{"formula": "VZn₂", "sg": "P6/mmm", "xc": "DFT-LDA", "remark": "not the ground state; doubtful", "formation energy [eV per atom]": 0.06}
{"formula": "ordered Zr₀.₅Ti₀.₅N", "sg": "P4/mmm", "xc": "RPA@r2SCAN", "formation energy [eV per atom]": -1.75}
{"formula": "Mg₄Sc₄ZnAg", "sg": "Cmmm", "xc": "HSE", "formation energy [eV per atom]": -0.14}
{"formula": "In₇P₆Sb", "sg": "R3m", "xc": "GGA-PBEsol", "formation energy [eV per atom]": -0.16}
{"formula": "Y₃ScAl₄Ge₄", "sg": "Cm", "xc": "r²SCAN", "formation energy [eV per atom]": -0.71}
{"formula": "ordered WVGe₁.₅Si₂.₅", "sg": "P4mm", "xc": "GGA-PBEsol", "formation energy [eV per atom]": -0.34}
{"formula": "Sc₂RuIr", "sg": "P4/mmm", "xc": "DFT-LDA", "formation energy [eV per atom]": -0.85}
{"formula": "Gd₃CsNa₂S₆", "sg": "C2/m", "xc": "GGA-PBEsol", "formation energy [eV per atom]": -1.83}
{"formula": "CaOF", "sg": "C2/m", "xc": "optB88-vdW", "formation energy [eV per atom]": -3.38}
{"formula": "Ta2WNbC2", "sg": "Pm", "xc": "LAK", "remark": "doubtful: it includes the strain energy of another functional's geometry", "formation energy [eV per atom]": -0.48}
{"formula": "CoNi₃", "sg": "I4/mmm", "xc": "GGA-PBEsol", "formation energy [eV per atom]": 0.00}
{"formula": "NaAsS2", "sg": "R-3m", "xc": "RPA@r2SCAN", "remark": "doubtful: it includes the strain energy of another functional's geometry", "formation energy [eV per atom]": -0.67}
{"formula": "Hf2Zr2C", "sg": "P-3m1", "xc": "GGA-PBEsol", "formation energy [eV per atom]": -0.41}
{"formula": "ReNi₈", "sg": "I4/mmm", "xc": "r²SCAN", "formation energy [eV per atom]": 0.04}
{"formula": "Ca₃Cu₂Zn₂P₄", "sg": "P-3m1", "xc": "mBEEF", "remark": "doubtful: it includes the strain energy of another functional's geometry", "formation energy [eV per atom]": -0.85}
{"formula": "AgCoS2", "sg": "C2/m", "xc": "RPA@r2SCAN", "formation energy [eV per atom]": -0.42}
{"formula": "MgCd₃Hg₂Se₂Te₄", "sg": "P1", "xc": "r²SCAN", "formation energy [eV per atom]": -0.58}
{"formula": "Ti2NiAg", "sg": "Fm-3m", "xc": "r²SCAN", "formation energy [eV per atom]": 0.03}
{"formula": "ordered Rb₀.₅Li₀.₅Cl", "sg": "Cmcm", "xc": "MACE-MPA-0 (machine-learned potential)", "formation energy [eV per atom]": -1.99}
{"formula": "Na2HgSnSe4", "sg": "I-4", "xc": "GGA-PBEsol", "formation energy [eV per atom]": -0.60}
{"formula": "SrTa2O6", "sg": "P4/mmm", "xc": "MS2", "remark": "doubtful: it includes the strain energy of another functional's geometry", "formation energy [eV per atom]": -3.13}
{"formula": "ZrSnTe4", "sg": "P2/m", "xc": "rev-vdW-DF2", "formation energy [eV per atom]": -0.47}
{"formula": "RbSnP", "sg": "P3m1", "xc": "GGA-PBEsol", "formation energy [eV per atom]": -0.34}
{"formula": "SrAgZn₂Si₂", "sg": "P-3m1", "xc": "BEEF-vdW", "formation energy [eV per atom]": -0.09}
{"formula": "CsRbCaBr₄", "sg": "I4mm", "xc": "DFT-LDA", "formation energy [eV per atom]": -2.25}
{"formula": "Ti₂In", "sg": "P6₃/mmc", "xc": "DFT-LDA", "formation energy [eV per atom]": -0.19}
{"formula": "GaGeSb", "sg": "R-3m", "xc": "DFT-LDA", "formation energy [eV per atom]": -0.01}
{"formula": "AgNi₂VS₄", "sg": "P-42m", "xc": "OFR2", "remark": "doubtful: it includes the strain energy of another functional's geometry", "formation energy [eV per atom]": -0.61}
{"formula": "LuRh₂PtB", "sg": "P4/mmm", "xc": "PET-OMat-S (machine-learned potential)", "formation energy [eV per atom]": -0.88}
{"formula": "VTaCN", "sg": "P-6m2", "xc": "LAK", "formation energy [eV per atom]": -0.75}
{"formula": "Be₂CdS₂Se", "sg": "Cmc2₁", "xc": "AM05", "formation energy [eV per atom]": -0.78}
{"formula": "Sc₃Sb₂", "sg": "R-3m", "xc": "DFT-LDA", "formation energy [eV per atom]": -0.71}